{"formula": "a-InGaZnO4 at a low density of 4.75 g/cm³", "case": "In atom (with a share of the trapped electrons; neighbours O at 2.10, 2.16, 2.18, 2.20 and 2.57 Å; nearest metal In at 3.04 Å; 1.93 Å from the defect) at an O vacancy (charge 0; the missing O was bonded to 3 In; nearest metals In at 1.8 Å, In at 1.9 Å, In at 2.3 Å, Ga at 3.2 Å and Zn at 3.6 Å)", "xc": "LAK on r2SCAN geometries", "remark": "such values missed their lab check, which had only other elements; a learned potential made the glass", "¹¹⁵In C_Q [MHz]": -172, "quadrupolar asymmetry": 0.87}